First-principles data

4-layer GaSe with AbbA CaaC AccA CaaC stacking, stacking listed bottom to top, anions in uppercase by HSE06-D3(BJ) on r2SCAN+rVV10 geometries (remark: not checked against measurements) => change in electrostatic potential from the bottom vacuum to the top vacuum 14.3 mV, vertical electric polarisation P_2D (upwards taken as positive) 0.127 pC/m
ZrSSe/PtSe<sub>2</sub> heterobilayer (ZrSSe on top, ordered S-Zr-Se from the bottom) at the midpoint between the AbC AbC and AbC BcA stackings, site letters run upward, cations lowercase and anions uppercase, layers constrained to equal in-plane lattice constants by HSE06-D3(BJ) on r2SCAN+rVV10 geometries (remark: not checked against measurements) => change in electrostatic potential from the bottom vacuum to the top vacuum -48.5 mV